{"formula": "monoclinic SmPmK2Se4", "sg": "P2/m, monoclinic", "xc": "r2SCAN+rVV10", "formation energy per atom [eV/atom]": -2.05}
{"formula": "rhombohedral Pt3IrBa8", "sg": "R-3m, rhombohedral", "xc": "r2SCAN+rVV10", "interband imaginary permittivity ε″ at 3 eV": 5.4, "interband imaginary permittivity ε″ at 5 eV": 4.4}
{"formula": "tetragonal Os2LaSi2", "sg": "I4/mmm, tetragonal", "xc": "DFT (r2SCAN)", "real part of the relative permittivity at 633 nm": 5.2, "ε″(633 nm)": 9.1}
{"formula": "orthorhombic VCrMgO4", "sg": "Imma, orthorhombic", "xc": "r2SCAN+U", "Vzz at the Mg nucleus [×10²¹ V/m²]": -0.179, "quadrupole asymmetry parameter for magnesium": 0.20, "unsigned quadrupole coupling constant (QCC) of Mg [MHz]": 0.860, "frequency of the uppermost Mg NQR line [MHz]": 0.256, "Vzz at the Cr nucleus [×10²¹ V/m²]": -1.14, "quadrupole asymmetry parameter for chromium": 0.68}
{"formula": "YTi2Al20", "sg": "Fd-3m", "xc": "DFT (r2SCAN)", "minimum Ti–Al interatomic distance [Å]": 2.58, "nearest-neighbour Al–Al distance [Å]": 2.70, "minimum Y–Al interatomic distance [Å]": 3.15}
{"formula": "SrCu2S2", "sg": "Pnma", "xc": "DFT (r2SCAN)", "Vzz at the Sr nucleus [×10²¹ V/m²]": -3.82, "quadrupole asymmetry parameter for strontium": 0.03, "unsigned quadrupole coupling constant (QCC) of Sr [MHz]": 28.2, "frequency of the uppermost Sr NQR line [MHz]": 4.70}
{"formula": "tetragonal PtZnSr2O6", "sg": "I4/m, tetragonal", "xc": "DFT (r2SCAN)", "plasma frequency [eV]": 1.56, "square root of the mean-square Fermi velocity [×10⁵ m/s]": 1.69, "ρ0λ product [×10⁻¹⁶ Ω m²]": 37.8, "ωp,min [eV]": 1.56, "highest plasma frequency ωp in any direction [eV]": 1.58, "ρ × λ (best axis) [×10⁻¹⁶ Ω m²]": 36.7}
{"formula": "RbPuWO6", "sg": "Imma", "xc": "r2SCAN shifted to the HSE06 gap", "long-wavelength limit of the optical refractive index n∞": 2.17, "electronic contribution to the dielectric constant": 4.72, "RI at 589 nm": 2.32, "birefringence Δn at long wavelengths": 0.135, "birefringence at a wavelength of 589 nm": 0.223, "direct absorption onset at α = 1 μm⁻¹ [eV]": 2.52}
{"formula": "NaGaTa(PO4)3", "sg": "R3c", "xc": "DFT (r2SCAN)", "volume per atom [Å³ per atom]": 12.9}
{"formula": "HoRuGa3", "sg": "Pm-3m", "xc": "DFT (r2SCAN)", "occupation n_4p per Ga atom": 2.0, "EF-referenced center of mass of the occupied Ga 4p partial DOS [eV]": -3.28}
{"formula": "tetragonal BiGa2La5", "sg": "I4/mcm, tetragonal", "xc": "DFT (r2SCAN)", "Vzz at the Ga nucleus [×10²¹ V/m²]": -5.02, "quadrupole asymmetry parameter for gallium": 0.34, "unsigned quadrupole coupling constant (QCC) of Ga [MHz]": 20.7, "frequency of the uppermost Ga NQR line [MHz]": 10.6, "Vzz at the Bi nucleus [×10²¹ V/m²]": -18.6, "quadrupole asymmetry parameter for bismuth": 0.00}
{"formula": "BaBeCl4", "sg": "Pnna", "xc": "r2SCAN+rVV10", "E_above_hull [meV atom⁻¹]": 6, "atomisation energy per atom [eV/atom]": 4.27, "volumetric mass density [g/cc]": 3.09}
{"formula": "monoclinic Sr2O2H2IBr", "sg": "Cm, monoclinic", "xc": "r2SCAN with spin–orbit coupling", "valence-band spin splitting Δv [meV]": 9, "α (VB spin splitting) [eV Å]": 0.12, "magnitude of the conduction-band spin splitting [meV]": 0.00}
{"formula": "monoclinic SnPb2SrBr8", "sg": "P2/m, monoclinic", "xc": "r2SCAN+rVV10", "Vzz at the Sn nucleus [×10²¹ V/m²]": -1.64, "quadrupole asymmetry parameter for tin": 0.64}
{"formula": "monoclinic InYNa2O4", "sg": "P2/m, monoclinic", "xc": "r2SCAN shifted to the HSE06 gap", "refractive index along c* at a wavelength of 589 nm": 1.82, "real part of the refractive index for E ∥ a at 589 nm": 1.89, "n (E ∥ b, λ = 589 nm)": 1.91}
{"formula": "MgPtAl4", "sg": "Cmcm", "xc": "DFT (r2SCAN)", "hyperbolic bandwidth [eV]": 0.00, "mean ε2 over 800–2500 nm (interband only, no Drude term)": 47}
{"formula": "tetragonal Pt3RhCa2Sb4", "sg": "P-4m2, tetragonal", "xc": "DFT (r2SCAN)", "minimum Pt–Sb interatomic distance [Å]": 2.59, "minimum Rh–Sb interatomic distance [Å]": 2.65, "minimum Ca–Rh interatomic distance [Å]": 3.40}
{"formula": "Mn2TiGa", "sg": "Fm-3m", "xc": "DFT (r2SCAN)", "DOS at EF [per eV per atom]": 0.69}
{"formula": "Rb5SbS4Br2", "sg": "Amm2", "xc": "r2SCAN+rVV10", "theoretical minimum direct band gap with spin-orbit coupling [eV]": 2.80}
{"formula": "triclinic CoCuNaF5", "sg": "P-1, triclinic", "xc": "r2SCAN+U", "conduction-band effective mass [m0]": 14.00}
{"formula": "tetragonal AuPd9Ti2", "sg": "P4/mmm, tetragonal", "xc": "DFT (r2SCAN)", "mean Ti Bader volume [Å3]": 9.5, "mean Pd Bader volume [Å3]": 16.0, "mean Au Bader volume [Å3]": 17.8}
{"formula": "CaRh2SiP", "sg": "I4mm", "xc": "DFT (r2SCAN)", "wavelength at the reflectance minimum [nm]": 460, "dip reflectance [%]": 36}
{"formula": "tetragonal GaNi6V", "sg": "P4/mmm, tetragonal", "xc": "DFT (r2SCAN)", "plasma frequency [eV]": 1.98, "square root of the mean-square Fermi velocity [×10⁵ m/s]": 3.15, "ρ0λ product [×10⁻¹⁶ Ω m²]": 44.6, "ωp,min [eV]": 1.91, "highest plasma frequency ωp in any direction [eV]": 2.11, "ρ × λ (best axis) [×10⁻¹⁶ Ω m²]": 40.3}
{"formula": "hexagonal Al3CoSc2", "sg": "P6_3/mmc, hexagonal", "xc": "DFT (r2SCAN)", "unsigned quadrupole coupling constant (QCC) of Co [MHz]": 8.45, "frequency of the uppermost Co NQR line [MHz]": 1.81, "Vzz at the Al nucleus [×10²¹ V/m²]": -1.52, "quadrupole asymmetry parameter for aluminum": 0.18, "unsigned quadrupole coupling constant (QCC) of Al [MHz]": 5.40, "frequency of the uppermost Al NQR line [MHz]": 1.61}